Computed values

Mn₂F₅ (P1̄, No. 2)
functional: r2SCAN+U
cell volume per atom: 13.3 A^3/atom

CrSe2 (P-3m1)
functional: r2SCAN+rVV10
cell volume per atom: 20.3 A^3/atom

Ge₃O₅ (Pbca, No. 61)
functional: DFT (r2SCAN)
cell volume per atom: 11.0 A^3/atom

Au₂HfS₃ (P1̄, No. 2)
functional: r2SCAN+rVV10
cell volume per atom: 22.4 A^3/atom

Sr₂Ti₂RuN₅ (Immm, No. 71)
functional: DFT (r2SCAN)
cell volume per atom: 13.7 A^3/atom

Zn₂FeScO₅ (Pm, No. 6)
functional: r2SCAN+U
cell volume per atom: 11.6 A^3/atom

CaSn(CO₃)₂ (P6₃/mmc, No. 194)
functional: DFT (r2SCAN)
cell volume per atom: 13.5 A^3/atom

ZnAl₃O₅ (R3̄m, No. 166)
functional: DFT (r2SCAN)
cell volume per atom: 10.0 A^3/atom